compound & case & functional & remark & intensity-weighted mean harmonic frequency [1/cm] \\
\hline
α-cristobalite SiO2(101) with 4.9 single silanols per nm² & band of the rock of CH3 bonded to N (mixed with the antisymmetric N-C stretch of CH3 bonded to N; the 3rd highest in wavenumber of 3 such; 6 modes per cell) at the reacting site after the step B-O-H* + Hf(NMe2)4 → B-O-Hf(NMe2)3* + HNMe2 (earlier: BCl3 binds at O-H and loses Cl as HCl, then H2O replaces the grafted group's Cl with OH, releasing HCl (twice)), 1.6 nm² cell & rev-vdW-DF2 & such values missed their lab check in r2SCAN+rVV10; the product may have lower forms & 1047 \\